{"formula": "MnCu", "sg": "P4/mmm", "case": "on the lattice of MnPd", "xc": "r2SCAN", "calculated E_gap [eV]": 0.0}
{"formula": "monoclinic InGaY4P6", "sg": "Cm", "xc": "PBEsol", "calculated E_gap [eV]": 0.0}
{"formula": "Na2MgSiSe4", "sg": "I-42m", "xc": "PBEsol", "calculated E_gap [eV]": 2.1}
{"formula": "rhombohedral Hf2Mn3Ir", "sg": "R-3m", "case": "-1% biaxial strain in the (11-20) plane", "xc": "HSEsol", "remark": "not the ground state", "calculated E_gap [eV]": 0.0}
{"formula": "cubic BaPt4In", "sg": "F-43m", "xc": "LDA (VWN)", "calculated E_gap [eV]": 0.0}
{"formula": "tetragonal NbPdPt", "sg": "I4mm", "xc": "SCAN+rVV10", "calculated E_gap [eV]": 0.0}
{"formula": "orthorhombic Lu2O3 (lutetium oxide)", "sg": "Pnma", "xc": "HSE06", "calculated E_gap [eV]": 4.4, "lab value": "Lu2O3 (cubic, Ia-3): band gap = 5.8 eV"}
{"formula": "tetragonal HfAu4Al3", "sg": "P4/mmm", "xc": "MS-B86bl", "calculated E_gap [eV]": 0.0}